DFT results

With r2SCAN meta-GGA, we obtain for HfMoC2 in R3m a formation energy of -0.59 eV atom⁻¹.

With LDA+SOC, we obtain for RuPt in P-6m2 a formation energy of 0.13 eV atom⁻¹.

With HSE06 hybrid DFT, we obtain for La2Au4Zn2GaSn in C222 a formation energy of -0.64 eV atom⁻¹.

Calculations on LiPbSb in P4/nmm with PET-OMAD-S+D3(BJ) (machine-learned potential) yield a formation energy of -0.32 eV atom⁻¹.

With OFR2, we obtain for Nb₂PtAl₃ in P6₃/mmc a formation energy of -0.71 eV atom⁻¹.

With DFT (PBEsol), we obtain for CoNiAgAl in Pmm2 a formation energy of 0.00 eV atom⁻¹.

With r2SCAN meta-GGA, we obtain for Mg₂HgZnSe₄ in R3m a formation energy of -0.98 eV atom⁻¹.

Calculations on Mg3La3AlGa2Si3 in C2 with PET-OMat-S (machine-learned potential) yield a formation energy of -0.39 eV atom⁻¹.